rev-vdW-DF2//r²SCAN+rVV10 run on H-covered Ge(001)-2×1, neutral C atom on Ge's site, 1.28 nm² slab cell (remark: r2SCAN+rVV10 missed its lab check) finished: energy change on moving the atom from the ninth layer to the top layer = -1.20 eV, E_seg(9→2), negative = favourable = -0.37 eV, E_seg, 9th → 3rd layer, between dimer rows (negative if favorable) = 0.41 eV, energy of the atom in the third layer under a dimer row relative to the ninth layer = -0.49 eV, ΔE(9→4) between dimer rows, negative when favorable = 0.29 eV, energy change on moving the atom from the ninth to the fourth layer, beneath a dimer row = -0.33 eV
LC-ωPBE-D3(BJ)/SMD//B3LYP-D4 run on the aqueous oxidation of the Si-Si bond of SiH2(OH)-SiH2F (a cluster model of silicon) by peracetic acid, 3 further explicit waters, etchant at 1 mol/L, an alternative to the lowest path found, multistep oxidation (remark: this method missed its lab check) finished: Gibbs energy of activation at 25 °C taken as the largest increase from the reactants or any preceding minimum = 90.3 kJ mol⁻¹
r²SCAN + harmonic transition-state theory run on V_O near the a-Al2O3/a-In3GaZn2O8 interface, 1.7 Å into the amorphous In3GaZn2O8 from interface 2, total charge +2, reaction: H in the O vacancy + H on a nearby anion → the vacancy + H2 (remark: one path at one site in one model; may include a change elsewhere in the stack; only H's modes are counted, with one too many at the saddle; no tunnelling; not checked against measurements) finished: KIE (kH/kD) of the forward reaction at 125 °C = 1.7, KIE (kH/kD) of the forward reaction at 400 °C = 1.3
r²SCAN run on ε-CoSi, manganese at the cobalt position (MnCo) (remark: not checked against measurements) finished: P_min, lowest principal value of the elastic dipole tensor Pij (P > 0 for expansion) = 3.8 eV, middle principal value of the elastic dipole tensor Pij (positive = expands the crystal) = 3.8 eV, largest principal value of the elastic dipole tensor (positive for lattice expansion) = 4.1 eV
PBEsol ΔSCF on r²SCAN+rVV10 geometries run on bare Ir(111) surface, C atom (in C4MoO4; bonded to O and Mo; one of 3 alike) of reacted Mo(CO)6 (split into C4MoO4 (on Ir) and 2 × CO (on Ir)), θ = 0.98 nm⁻² (remark: its lab check passed, but had no case like this; other products may be lower) finished: binding energy Eb of the carbon 1s level with respect to the Fermi energy after calibration to one experimental line = 285.60 eV
HSE run on diamond-cubic Ge (Fd-3m), N on Ge's site next to interstitial H, in its lowest form at each charge (remark: unreliable, as a carrier is only weakly bound) finished: lowest eigenvalue of the elastic dipole tensor in charge state -1, with the Fermi level at the VBM (positive for lattice expansion) = -6.3 eV, intermediate principal value of the elastic dipole tensor (positive = expansive) for charge state -1, Fermi level at the VBM = -6.3 eV, elastic dipole tensor, max. principal value (q = -1, EF at VBM, > 0 for expansion) = 5.1 eV
RPBE run on Σ3 (112)[1-10] symmetric tilt grain boundary in CsCl-type RhAl (remark: not checked against measurements) finished: W_sep (work of separation) = 3.22 J m⁻²
rev-vdW-DF2 run on AlHCp adsorbed on Al/Co-terminated CoAl(110) finished: minimum bond length from adsorbed-species aluminum to surface cobalt = 2.30 Å, nearest-neighbour distance from adsorbate Al to surface Al = 2.53 Å, minimum bond length from adsorbed-species carbon to surface cobalt = 2.07 Å, minimum bond length from adsorbed-species carbon to surface aluminum = 2.51 Å, minimum bond length from adsorbed-species hydrogen to surface cobalt = 1.54 Å, r(Al–C) within the adsorbate = 2.08 Å
GGA-PBEsol run on (0001) surface of β-Si3N4 bearing 6.0 NH2 and 6.0 NH per square nanometer, band of the rock of CH3 bonded to Si (mixed with the antisymmetric Si-C stretch of CH3 bonded to Si; the 2nd highest in wavenumber of 3 such; 2 modes per cell) at the reacting site after the step N-H* + SiMe3Cl → N-SiMe3* + HCl, lateral cell size 1.5 nm² (remark: such values missed their lab check in r2SCAN+rVV10; the product may have lower forms) finished: harmonic band position averaged over modes with intensities as weights = 756 cm^-1
rev-vdW-DF2 on r²SCAN+rVV10 geometries run on organosilicate glass (SiCOH) with CH2 as a quarter of its bridges (modelled as Si32C16O48H32), one CH4 molecule, at one cell's lowest site, centred 2.81 Å from the nearest atom of the undisturbed glass, closest contact H to H 2.49 Å (remark: not checked against measurements; the glass is a bond-switching model) finished: insertion energy (from the gas phase, negative when bound) = -0.32 eV
r²SCAN+rVV10 run on P21/c monoclinic phase of Hf0.5Zr0.5O2 with La dopants at 12.5% of cation sites and charge-neutralizing O vacancies at 3.12% of sites, film constrained in plane to the (111) net of the polar phase, biaxially strained by +2%, own lowest-energy orientation, alloy modeled by one Hf14Zr14La4O62 SQS finished: mean Bader charge on La atoms = 2.15 e, mean Bader charge on Hf atoms = 2.71 e, mean Bader charge on Zr atoms = 2.67 e, mean Bader charge on O atoms = -1.35 e
transition-state theory on r²SCAN+rVV10 run on pristine Cu(111), reaction Hf(NEtMe)4 → Hf(NEtMe)3* + NEtMe* (Hf(NEtMe)4 = tetrakis(ethylmethylamido)hafnium) at a full inhibitor layer of butylphosphonic acid (bound by BuPO3H2 → PC4H10O3* + ½ H2; 5.4 per nm²), less one molecule per cell,, A = 1.48 nm², P = 10 Pa (remark: not checked against measurements; a surface atom is drawn up, over an unknown barrier; from a constrained structure, not a true saddle; the inhibitors move aside, over an unknown barrier; the reference layer relaxed to a lower form; with estimated vibrations) finished: log₁₀ of the Arrhenius prefactor for the surface reaction starting from the adsorbed state, in s⁻¹, at 250 °C = 10.9, log k (base 10, k in s⁻¹) for the surface reaction from the adsorbed state at 250 °C = -27.7
spin-polarized r²SCAN+rVV10 on geometries relaxed without spin run on RuAl(001)/KNbO3(001)/RuAl(001) capacitor (P4mm film, Ru-terminated electrodes) under short-circuit boundary conditions, film: 17 cation layers, termination: KO, electrodes: RuAl (CsCl prototype) strained to the film, model: abrupt single-domain (remark: the same calculation in HSE06 missed its lab check; the electrode is strained by up to 5.8%; sensitive to the k-mesh; carriers spilled into the film in r2SCAN+rVV10, so barriers and fields reflect a pinned band edge, not the interface) finished: Schottky barrier for electrons ΦBn (P away from the contact) = 0.09 eV, electron Schottky barrier height with polarization pointing toward the interface = -0.33 eV, φBp at the interface where P points from the electrode into the film = 1.89 eV, EF − EV at the interface that the polarisation points towards = 2.31 eV
harmonic transition-state theory on rev-vdW-DF2 run on AlHCl2* → AlHCl* + Cl* on Rh(111) (remark: this method missed its lab check on barriers; a bond is so stretched that an adsorbate may be little more than its pieces) finished: log10 of the reverse rate constant in s⁻¹ at 300 °C, per site at unit coverages = 9.4
PBEsol on r²SCAN+rVV10 geometries run on 8-formula-unit perovskite SrHfO3 cell containing 1 Sc and 1 Ta in place of Hf atoms, lowest-energy configuration found, zero stress, space group P-1, pseudocubic axes with a ≤ b ≤ c (remark: not checked against measurements) finished: avg. O Born effective charge (BEC, aa component) = -2.73 e, average Born effective charge of O along the b axis = -2.76 e, mean O Born charge Z* parallel to the c axis = -2.77 e
r²SCAN molecular dynamics run on Si0.5Ge0.5(100)-p(2×2) (clean, buckled dimers), one impact of a neutral 50 eV Ar atom, incident at 75° from the normal, on a line that passes 1.98 Å from Ge at the top and 1.95 Å from Si 0.9 Å below the top, slab at 0 K, depths below the host's highest atom, negative above it (remark: one trajectory, not a mean) finished: nearest-neighbor distance dNN of the projectile at 0.8 fs = 3.87 Å, nearest-neighbor distance dNN of the projectile at 5 fs = 3.33 Å, nearest-neighbor distance dNN of the projectile at 9.2 fs = 2.83 Å, nearest-neighbor distance dNN of the projectile at 13.4 fs = 2.42 Å, nearest-neighbor distance dNN of the projectile at 17.7 fs = 2.15 Å, nearest-neighbor distance dNN of the projectile at 22 fs = 2.09 Å
r²SCAN-D4//ωB97X-D3(BJ) run on gas-phase dissociation GeH3(NEtMe) → GeH2(NEtMe) + H (remark: not checked against measurements) finished: ΔE_diss(0 K) = 3.17 eV
rev-vdW-DF2 run on *HCHO → *HCO + *H on NiSi2(111) (Si-terminated) finished: TS C···H distance (bond cleavage) = 1.60 Å, imaginary frequency of the transition state (magnitude, rigid slab) = 870 cm^-1, q_ads(TS), net Bader charge = -1.26 e, ZPE correction to the forward barrier = -0.15 eV
ωB97M-V//ωB97X-D3(BJ) run on gas-phase dissociation RuCp(SiH3)(CO)⁻ (rearranged) → RuCp(SiH3)⁻ + CO (remark: not checked against measurements; far from the other functionals; a ground state's spin is unsure) finished: dissociation energy at 0 K = 2.82 eV
HSE run on an adatom of Sn on free-standing monolayer SnS (puckered) (remark: such values missed their lab check) finished: charge-state transition level (−/0) referenced to the VBM = 1.86 eV, charge-state transition level (−/0) under the CBM = 0.37 eV, Fermi-level position of the 0/-1 charge-state transition, with the vacuum level as zero = -3.35 eV
scalar-relativistic LDA run on an isolated pair of neutral Fe and I atoms, lowest electronic state found, relative to the separate atoms (remark: not checked against measurements) finished: interaction energy at a separation of 1.3 Å = 40.57 eV, interaction energy at a separation of 1.4 Å = 24.81 eV, interaction energy at a separation of 1.5 Å = 14.56 eV, interaction energy at a separation of 1.6 Å = 7.819 eV, interaction energy at a separation of 1.8 Å = 0.510 eV, interaction energy at a separation of 2 Å = -2.464 eV
r²SCAN + Boltzmann transport with electron-phonon scattering run on Ag (Fm-3m) finished: ρph(295 K) = 1.73 micro-ohm cm, electron mean free path λ at 295 K, from the ρλ product and the phonon-limited resistivity = 49.1 nm
transition-state theory on optB88-vdW//r²SCAN+rVV10 run on bare NiSi(010), in the setting Pnma, whose b is the shortest axis, reaction [C5H14NSi]* + HfCl4 → Cl* + [C5H14NSi]HfCl3* at a full inhibitor layer of (dimethylamino)trimethylsilane (bound by SiMe3(NMe2) → SiC5H14N* + ½ H2; 0.9 per nm²), 1.13 nm² cell, gas at 10 Pa (remark: not checked against measurements; the slab has a lower form; with estimated vibrations) finished: log k (base 10, k in s⁻¹) for the surface reaction from the adsorbed state at 250 °C = -8.6
HSE06 on r²SCAN+rVV10 geometries run on polar orthorhombic (Pca21) ZrO2 with Sr on 3.12% of the cation sites and compensating vacancies on 1.56% of the O sites, (111) film at -2% biaxial strain, one quasi-random Zr31SrO63 cell, uniform polarization reversal with the polar and spacer layers swapping roles finished: calculated energy gap (at the transition state) = 5.17 eV
harmonic transition-state theory on RPBE//rev-vdW-DF2 run on the reaction RuH(PF2)(PF3)2* → RuH(PF3)2* + PF2* on Ru(0001) (remark: the saddle has no imaginary mode on a rigid slab; an earlier saddle may be higher) finished: decadic logarithm of the forward rate coefficient in s⁻¹ at 200 °C = 5.8, decadic logarithm of the forward rate coefficient in s⁻¹ at 300 °C = 7.1, decadic logarithm of the forward rate coefficient in s⁻¹ at 400 °C = 8.0
dielectric-dependent range-separated hybrid r²SCAN run on Si_Sn point defect in suspended monolayer 1T-SnS2 (remark: a further charge may be stable) finished: lowest-energy charge state for a mid-gap Fermi level = 0.00 e, most positive stable charge state = 2 e, stable charge state, min. = 0.00 e
a collision-limit estimate on r²SCAN-D4//PBE0-D3(BJ) with Lindemann falloff run on gas-phase reaction Al(CH3CH(CH2)CH3)2(acac) → Al(CH3CH(CH2)CH3)(acac) + CH3CH(CH2)CH3, acac: acetylacetonate (remark: not checked against measurements) finished: decadic logarithm of the maximum rate coefficient in s⁻¹ at 300 °C in 100 Pa of N2 = -5.1
CCSD(T)//ωB97X-D3(BJ) run on electron-induced loss of a singly charged oxygen cation from gas-phase IrO2(OH)2 leaving neutral IrO(OH)2 and 2 free electrons (remark: not checked against measurements; a large triples correction) finished: thermodynamic threshold energy at 0 K = 16.73 eV
PBE0-D3(BJ)//ωB97X-D3(BJ) run on the gas-phase dissociative ionization e⁻ + Ta(NEt)Br3 → TaBr3 + NEt⁺ (rearranged) + 2 e⁻ (remark: not checked against measurements; a ground state's spin is unsure) finished: thermodynamic threshold energy at 0 K = 13.04 eV
one-shot HSE06 on r²SCAN+rVV10 orbitals and geometries run on free-standing (010) slab of antipolar orthorhombic (Pbca) ZrO2 with 8 cation layers, indices based on a 10.1 × 5.3 × 5.1 Å unit cell, bare surfaces (remark: not checked against measurements; the k-mesh can miss a band edge) finished: EA (bulk band edge, mean of both faces) = 4.11 eV
HSE06 ΔSCF on r²SCAN+rVV10 geometries run on clean (10-10)-oriented AlN surface, C atom (bonded to 3 H and N; one of 4 alike) of intact adsorbed SiMe2(NMe2)2, θ = 1.08 nm⁻² (remark: its lab check passed, but had no case like this; at best metastable, as a reacted form is lower) finished: carbon 1s ionisation energy referred to the adsorbate-free surface's vacuum level after calibration against a single measured line = 291.52 eV
transition-state theory on rev-vdW-DF2//r²SCAN+rVV10 (no better than guessing on published processes) run on clean Co(0001) vs. amorphous SiO2 with 4.1 OH/nm², initial uptake of HfCl4 after the inhibitor 3-hexyne (100 Pa; a layer with a one-molecule gap in each cell wherever it stays), P_prec = 10 Pa (remark: this method missed its lab check on sticking probabilities; first steps on ideal surfaces, not a film's selectivity; one patch of a glass that a learned potential made; the limits are for a further step that takes 1 s or no time; the slab has a lower form; this approach missed its lab check on selectivity; uptake on Co(0001) is rough) finished: lower estimate of log10 of the relative uptake rate, Co(0001) vs. SiO2, at T = 150 °C = -10.3, lower estimate of log10 of the relative uptake rate, Co(0001) vs. SiO2, at T = 250 °C = -11.1, lower estimate of log10 of the relative uptake rate, Co(0001) vs. SiO2, at T = 350 °C = -11.3, upper limit of log10(R_Co(0001)/R_SiO2) for uptake at 150 °C = -0.6, upper limit of log10(R_Co(0001)/R_SiO2) for uptake at 250 °C = -0.6, upper limit of log10(R_Co(0001)/R_SiO2) for uptake at 350 °C = -0.3